crystal	system	theory	remark	thermodynamic threshold (T = 0 K) [eV]
gas-phase dissociative electron attachment e⁻ + HfCp2Me → HfCpMe + Cp⁻	-	PBE0-D3(BJ)//ωB97X-D3(BJ)	not checked against measurements	2.94
dissociative attachment process e + ReH3 → H + ReH2⁻ in the gas phase	-	B2GP-PLYP-D3(BJ)//ωB97X-D3(BJ)	not checked against measurements; a ground state's spin is unsure	1.18
gas-phase reaction e + GaH(NH2) → Ga(NH2) + H⁺ + 2e	-	CCSD(T)//ωB97X-D3(BJ)	not checked against measurements	14.88
the gas-phase dissociative ionization e⁻ + Rh(CO)(N2) → Rh(N2) + CO⁺ + 2 e⁻	-	PBE0-D3(BJ)//ωB97X-D3(BJ)	not checked against measurements	16.16
gas-phase dissociative ionization e⁻ + As(NMe2)2 → As(NMe2)⁺ + NMe2 + 2 e⁻	-	PBE0-D3(BJ)//ωB97X-D3(BJ)	not checked against measurements	9.15
gas-phase dissociative ionization e⁻ + SiEt2Cl → SiEtCl + C2H5⁺ + 2 e⁻	-	PBE0-D3(BJ)//ωB97X-D3(BJ)	not checked against measurements	10.51
gas-phase dissociative ionization e⁻ + Si2H5(NiPr2) → SiH3SiH2N(CH(CH3)2)CHCH3⁺ + CH3 + 2 e⁻	parent molecule: (diisopropylamino)disilane	PBE0-D3(BJ)//ωB97X-D3(BJ)	not checked against measurements	8.40
gas-phase DEA reaction GaCl(NH3) + e⁻ → Ga(NH3) + Cl⁻	-	PBE0-D3(BJ)//ωB97X-D3(BJ)	not checked against measurements	1.22
electron-induced heterolytic dissociation AlCl(NH3) → AlCl⁻ + NH3⁺ in the gas phase	-	B2GP-PLYP-D3(BJ)//ωB97X-D3(BJ)	not checked against measurements	10.39
reaction FeOF(g) + e⁻ → FeF⁺(g) + O(g) + 2e⁻	-	ωB97M-V//ωB97X-D3(BJ)	not checked against measurements; unsure, as CCSD(T) disagrees; a ground state's spin is unsure	12.31
the gas-phase ion-pair formation e⁻ + ZnCl2(NMe3) → ZnCl2⁻ + NMe3⁺ + e⁻	-	ωB97M-V//ωB97X-D3(BJ)	not checked against measurements	7.69
the gas-phase ion-pair formation e⁻ + Hf(NMe2)(OMe) → Hf(OMe)⁺ + NMe2⁻ + e⁻	-	B2GP-PLYP-D3(BJ)//ωB97X-D3(BJ)	not checked against measurements	9.56
gas-phase dissociative electron attachment e⁻ + Ti(SMe)4 → Ti(SMe)3⁻ (rearranged) + SMe	-	r2SCAN-D4//ωB97X-D3(BJ)	not checked against measurements	1.92
gas-phase reaction e + SnBrI2 → SnI2 + Br⁺ + 2e	-	ωB97M-V//ωB97X-D3(BJ)	not checked against measurements	13.26
the gas-phase dissociative ionization e⁻ + 4-MeC6H4NH2 → C7H8N (SMILES Cc1ccc([NH])cc1) + H⁺ + 2 e⁻	parent molecule: 4-methylaniline	r2SCAN-D4//ωB97X-D3(BJ)	-	17.24
ionizing electron–NbF4(NCO) collision in the gas phase that yields the NbF4 cation, a neutral NCO fragment and 2 free electrons	-	r2SCAN-D4//ωB97X-D3(BJ)	not checked against measurements	11.97
reaction W(CO)4(PF3)(g) + e⁻ → W(CO)4(g) + PF3⁺(g) + 2e⁻	-	ωB97M-V//ωB97X-D3(BJ)	not checked against measurements	13.17
the gas-phase dissociative electron attachment e⁻ + IrCl(CO) → Ir(CO) + Cl⁻	-	PBE0-D3(BJ)//ωB97X-D3(BJ)	not checked against measurements	-0.01
the gas-phase ion-pair formation e⁻ + CH3CHFCH3 → CH3CHF⁺ + CH3⁻ + e⁻	parent molecule: 2-fluoropropane	PBE0-D3(BJ)//ωB97X-D3(BJ)	not checked against measurements	11.73
fragmentation of gaseous (CF3CO)2O into CF3C(O)OCO and CF3⁻ upon electron capture	parent molecule: trifluoroacetic anhydride	B2GP-PLYP-D3(BJ)//ωB97X-D3(BJ)	not checked against measurements	1.99
gas-phase dissociative ionization e⁻ + MoCl(NCMe)2 → MoCl(NCMe) + MeCN⁺ + 2 e⁻	NCMe: acetonitrile	ωB97M-V//ωB97X-D3(BJ)	not checked against measurements; a ground state's spin is unsure	12.21
the gas-phase ion-pair formation e⁻ + Rh(Me-amd) → Rh⁺ + Me-amd⁻ + e⁻	Me-amd: N,N'-dimethylacetamidinato	B2GP-PLYP-D3(BJ)//ωB97X-D3(BJ)	not checked against measurements; a ground state's spin is unsure; spin-contaminated; an atom's spin-orbit lowering may be too small	8.60
the gas-phase dissociative electron attachment e⁻ + SiHFBrI → SiFBrI⁻ + H	-	ωB97M-V//ωB97X-D3(BJ)	not checked against measurements	0.66
gas-phase dissociative electron attachment e⁻ + nBuSH → CH3CH2CH2CHSH + H⁻	parent molecule: 1-butanethiol	CCSD(T)//ωB97X-D3(BJ)	not checked against measurements	3.25